Calculations on a Ce dopant on a Be site in wurtzite BeO (P63mc, hexagonal) with r²SCAN yield a dNN(Ce–O) at q = -1 of 2.16 Å, a Δr(Ce) from the lattice site, q = -1 of 0.23 Å, a dNN(Ce–O) at q = -2 of 2.16 Å, a Δr(Ce) from the lattice site, q = -2 of 0.26 Å, a dNN(Ce–O) at q = -3 of 2.17 Å and a Δr(Ce) from the lattice site, q = -3 of 0.33 Å.